compound, system, theory, remark, "free-surface minus interface segregation energy per solute atom (Rice-Wang, negative = embrittling), with the most stable site on either fracture surface [eV]"
Nb at the Σ5 symmetric tilt grain boundary on the (310) plane with [001] tilt axis in fcc Cu, 1 solute atom per 0.81 nm², PBEsol, only its sign in r2SCAN was checked against measurements, 0.83